Formula  Symmetry  System  Functional  Remark  Surface energy [J/m2]
Hf2NiZnN  P4/nmm  (100) surface, 8.5 Å film  HSE06  doubtful: it includes the strain energy of another functional's geometry  1.6
Au3Sb2(11-20) slab  R-3m  7.9 Å film  LDA  doubtful: it includes the strain energy of another functional's geometry  0.9
ZnAl(100) slab  P4/nmm  9.8 Å film  PBEsol  -  1.0
NbPtGe(001) slab  Pnma  7.5 Å film  PBEsol  -  2.1
MgZr2Au3(101) slab  P4/mmm  11.9 Å film  LDA  doubtful: it includes the strain energy of another functional's geometry  2.0
PuOBr (plutonium oxybromide)  P4/nmm  (100) face, 8.1 Å film  optPBE-vdW  doubtful: it includes the strain energy of another functional's geometry  0.8
MgIn6Sn2(0001) slab  P-3m1  9.9 Å film  HSE06  doubtful: it includes the strain energy of another functional's geometry  0.5
LaPdGaAl(11-20) slab  R3m  6.4 Å film  BLYP  doubtful: it includes the strain energy of another functional's geometry  0.8